Calculated properties

wurtzite gallium antimonide [#186], under biaxial strain of +2% in the (10-10) plane
functional: LDA
mean atomic volume: 28.8 Å^3/atom